Calculations on the (100) surface of CoCrAs2 [Pmn21] (5.2 Å film) with LDA yield a work function of 4.79 eV.

With HISS, we obtain for a neutral zirconium antisite on the titanium site in a sheet of ordered Zr0.25Ti0.75Se2 (supercell size: 36 atoms) a calculated gap between filled and empty levels of 0.736 eV.